When the (010) face of Si2N2O [No. 36] (8.3-Å-thick slab) is calculated with PBE0@PBE, the theoretical E_gap is 5.1 eV.

We ran LDA on a (101) film of Hf2Si (about 10 Å thick, with aluminum in place of the outermost silicon) and found that its theoretical E_gap is 0.0 eV.